We ran HSE06+D3(BJ) on In2Sb2Te5Se (Pm, #6) and found that its mixing enthalpy with respect to R3m InSbTe3 and R3m InSbSe3 is -3.156 meV atom⁻¹.